{"compound": "Al(CH3)I2 adsorbed on an aluminum-terminated γ-TiAl(110) slab", "method": "detailed balance with unit sticking on r²SCAN+rVV10//rev-vdW-DF2", "remark": "the same calculation in rev-vdW-DF2 missed its lab check on binding energies; some starts fell apart, so it may be short-lived; the slab's lower magnetic state isn't used", "log10 of the desorption rate constant in s⁻¹ (200 °C)": -3.3, "log10 of the desorption rate constant in s⁻¹ (300 °C)": 0.2, "log10 of the desorption rate constant in s⁻¹ (400 °C)": 2.7}
{"compound": "surface reaction Ir(C2H5)(CO)3* + H* ⟶ Ir(CO)3* + C2H6* on the Al/Ir-terminated IrAl(110) slab", "method": "RPBE//rev-vdW-DF2", "remark": "this method puts whole depositions too far uphill", "reaction energy (each species adsorbed separately) [eV]": -0.43}
{"compound": "amorphous multicomponent oxide with In, Ga and Zn cations in a mole ratio of 1:2:1", "system": "Ga atom (bonded to 4 O at 1.79 to 1.91 Å) (the lower in coupling of 2 such), quenched structure 4, no defects", "method": "DFT-r2SCAN", "remark": "such values missed their lab check; a learned potential made the glass; the sign means little, as η is near 1", "quadrupole coupling C_Q of ⁷¹Ga [MHz]": -27.9, "field-gradient asymmetry η": 0.91}
{"compound": "bond-breaking step H2O* → OH* + H* on oxygen-precovered iridium (111), 9.7 O nm⁻²", "system": "periodic surface cell of 1.03 square nanometres", "method": "optB88-vdW//rev-vdW-DF2", "remark": "not checked against measurements; the layer rearranges into a higher form than its reference, and a lower one may exist; the search may have missed a lower arrangement of the layer", "reaction energy (each species adsorbed separately) [eV]": 1.01}
{"compound": "gas-phase dissociation GeCl4(py)⁻ (in loosely held pieces) → GeCl3(py) + Cl⁻", "system": "py: pyridine", "method": "ωB97M-V//ωB97X-D3(BJ)", "remark": "not checked against measurements", "dissociation energy at 0 K [eV]": 1.83}
{"compound": "TiN(111), with a full layer of O in the places of the next N, and H on one O in three, carrying the product of Mo(CO)6 → Mo(CO)5* + CO", "system": "reaction Mo(CO)5* + H2 → Mo(CO)5(H2) (which leaves the surface), 0.93 nm² periodic slab model", "method": "RPBE//r²SCAN+rVV10", "remark": "not checked against measurements; a structure isn't fully relaxed; the precursor's own reaction is doubtful", "reaction energy (from the separated reactants to the separated products) [eV]": -0.54, "desorption energy of the gaseous product [eV]": -0.22}
{"compound": "amorphous multicomponent oxide with In, Ga and Zn cations in a mole ratio of 5:1:6", "system": "O atom (bonded to 1 Ga and 3 Zn; 3.86 Å from the defect) at interstitial H (charge +1; as a hydroxyl; nearest metals Zn at 2.5 Å, In at 2.5 Å, Ga at 2.6 Å, Zn at 2.7 Å and Zn at 3.0 Å)", "method": "DFT-r2SCAN", "remark": "not checked against measurements; a learned potential made the glass; includes a lasting rearrangement of the glass; without the cell's charged background, about 0.2 eV higher per unit of positive charge; with the core hole its sign may differ", "initial-state O 1s binding-energy shift (relative to its element's mean in the defect-free film) [eV]": 0.11, "initial-state O 1s binding-energy shift (relative to the same atom without the defect) [eV]": -0.04}
{"compound": "gaseous SnOI2⁻", "system": "doublet, anion of: diiodooxotin", "method": "ωB97X-D3(BJ)", "Hirshfeld charge on the Sn atom [e]": 0.20, "Hirshfeld charge on the O atom [e]": -0.54, "Hirshfeld charge on each I atom [e]": -0.33, "Hirshfeld spin population on the Sn atom": 0.34, "Hirshfeld spin population on the O atom": 0.41, "Hirshfeld spin population on each I atom": 0.13}
{"compound": "cubic gold", "space_group": "Fm-3m", "system": "suspended (110)-oriented film, 0.73 nm in thickness,, 5 monolayers, 300 K, transport along [001]", "method": "DFT-r2SCAN", "remark": "not checked against measurements", "ballistic conductance per width [G₀/nm]": 7.12, "ballistic conductance per cross-sectional area [×10¹⁵ S/m²]": 0.756, "ratio to the bulk's ballistic conductance per area": 0.871, "ratio to the bulk's conductivity (at the same constant relaxation time)": 0.731}
{"compound": "N_O in a-InGaZnO4", "system": "oxygen site, original nearest neighbors: Ga 2.02 Å, In 2.11 Å, In 2.16 Å, In 2.29 Å", "method": "DD-PBE0", "remark": "a learned potential made the glass; not checked against measurements, and a related check on crystals missed; a single hole may be bound too weakly; one site in one model; includes a lasting rearrangement of the glass", "transition level below conduction band (+1/0) [eV]": 1.16, "transition level above valence band (+1/0) [eV]": 2.44}
{"compound": "SiO2/Si(001) (model 3)", "system": "Si atom (bonded to 1 H at 1.47 Å, 2 O at 1.62 to 1.76 Å and 1 Si at 2.31 Å; bonded to the added H; 0.2 Å into the Si from the interface) at interstitial H (charge +1; 0.5 Å into the amorphous SiO2 from the interface) in a stack", "method": "DFT-HSE06", "remark": "one small model of the interface; includes a wider rearrangement of the stack", "intrinsic-atomic-orbital (IAO) charge of Si (ground state) [e]": 1.08}
{"compound": "amorphous multicomponent oxide with In, Ga and Zn cations in a mole ratio of 3:1:2", "system": "In atom (bonded to 5 O; 3.68 Å from the defect) at an O vacancy holding two H (charge 0; as two H on metals; the missing O was bonded to 4 In; nearest metals In at 1.9 Å, In at 2.2 Å, In at 2.4 Å, In at 2.4 Å and Ga at 3.4 Å)", "method": "LAK on r²SCAN geometries", "remark": "such values missed their lab check, which had only other elements; a learned potential made the glass", "quadrupole coupling C_Q of ¹¹⁵In [MHz]": -85}
{"compound": "gas-phase reaction MoO2HCl → MoO2 + HCl", "method": "CCSD(T)//PBE0-D3(BJ)", "remark": "not checked against measurements; a large T1 diagnostic", "reaction enthalpy at 298 K [kJ/mol]": 309.0}
{"compound": "gas-phase dissociation SeHEt → SeH + C2H5", "method": "CCSD(T)//ωB97X-D3(BJ)", "remark": "not checked against measurements", "bond dissociation energy at 0 K [eV]": 2.62}
{"compound": "slab model of the orthorhombic Pca21 Hf0.5Zr0.5O2 (111) surface (free-standing, 5 cation layers)", "system": "polar axis c, Hf and Zr in alternate planes, at -1.5% biaxial strain, with 1 × (OH⁻ added on the positive face and H⁺ added on the negative face) per 44 Å² cell", "method": "r²SCAN+rVV10", "remark": "the same calculation in HSE06 missed its lab check; sensitive to the arrangement of H; the k-mesh can miss a band edge", "ionisation energy (from the bulk band edge, polarization's positive face) [eV]": 6.95, "ionisation energy (from the bulk band edge, polarization's negative face) [eV]": 6.54}
{"compound": "gaseous PdBr2", "method": "PBE0-D3(BJ)", "remark": "a ground state's spin is unsure", "Pd-Br distance (centre to ligand) [Å]": 2.295, "intrinsic atomic orbital charge on the central Pd [e]": 0.49, "Bader charge on the central Pd [e]": 0.45}